Q: What does DFT (PBEsol) give for rhombohedral HgZn<sub>3</sub>S<sub>2</sub>Se<sub>2</sub> [R3m] (-1% isotropic strain within the (0001) plane)?
A: The volume is 21.9 Å³ per atom.

Task: estimate the r2SCAN meta-GGA result for delta-WC.
Answer: energy of formation -0.22 eV per atom
Measurements on it find a formation enthalpy of -41 kJ/mol (simple hexagonal metal sublattice, 298 K).

Q: What does SevenNet-0+D3(BJ) (machine-learned potential) give for tetragonal BeCdSnO<sub>4</sub> [I-4]?
A: The bulk modulus is 79 GPa.

Q: What does N12 give for Hg4S3Se [P-4m2]?
A: The volume is 26.7 Å³ per atom.

Task: estimate the DFT (PBEsol) result for tetragonal Au<sub>4</sub>Cu<sub>3</sub>Zn [I4/mmm].
Answer: density of states within about 0.2 eV of the Fermi level 0.305 states/eV per atom

Task: estimate the GAM result for rhombohedral TiV<sub>3</sub>C<sub>3</sub> [R3m] (-3% isotropic strain within the (0001) plane).
Answer: density of states within about 0.2 eV of the Fermi level 0.563 states/eV per atom, energy relative to the unstrained cell 23.49 meV/atom and mean in-plane stress, positive in tension -12.98 GPa

Q: What does RPA@r2SCAN give for monoclinic Nb<sub>3</sub>VAu<sub>2</sub> [C2/m]?
A: The energy of formation is -0.10 eV per atom.

Task: estimate the HSE06 hybrid DFT result for KLiTlAs [R3m] (on the lattice of KLiTlSb).
Answer: computed smallest direct gap 1.330 eV

Q: What does rVV10 give for rhombohedral W<sub>4</sub>Cr<sub>9</sub> [R-3m] (-2.4% isotropic strain within the (0001) plane)?
A: The computed band gap is 0.00 eV.

Task: estimate the DFT (PBEsol) result for ST12 C.
Answer: elastic constant C33 908.5 GPa, elastic constant C44 486.5 GPa, Poisson's ratio (Hill average) 0.072, Vickers hardness (empirical estimate) 75.64 GPa, longitudinal speed of sound in a polycrystal 17.38 km/s and transverse speed of sound in a polycrystal 11.80 km/s
As measured, C (cubic, Fd-3m) has a longitudinal speed of sound of 18.108 km/s (298 K, quasi-isotropic) and a transverse speed of sound of 12.304 km/s (0 K). As measured, C (diamond, Fd-3m) has a Poisson's ratio of 0.07 (298 K) and a Knoop hardness of 7000 kgf/mm² (298 K).

Task: estimate the TPSS result for cubic TlHgBr<sub>3</sub> [Pm-3m].
Answer: density of states within about 0.2 eV of the Fermi level 0.154 states/eV per atom

Task: estimate the r2SCAN meta-GGA result for cubic KBiHfTiO<sub>6</sub> [F-43m].
Answer: volume 12.8 Å³ per atom

Task: estimate the DFT-LDA result for monoclinic RbKOsO<sub>2</sub>F<sub>4</sub> [Cm].
Answer: computed band gap 1.18 eV

Q: What does PET-OMat-S (machine-learned potential) give for rhombohedral Cd<sub>3</sub>S<sub>2</sub>Se [R3m]?
A: The bulk modulus is 50 GPa.

Q: What does DFT-LDA give for orthorhombic Ru<sub>6</sub>Rh<sub>6</sub>CuNi<sub>3</sub> [Fmm2]?
A: The density of states within about 0.4 eV of the Fermi level is 1.333 states/eV per atom.

Q: What does DFT (PBEsol) give for cubic MoMnIrGe [F-43m] (-1% uniaxial deformation along [001]) (remark: doubtful)?
A: The density is 12.67 g/cm³, the mean distance to the nearest neighbour is 2.606 Å, the shortest distance from Ir to its first shell of neighbours is 2.606 Å, the longest distance from Ir to its first shell of neighbours is 2.606 Å and the mean transverse strain is 0.367 %.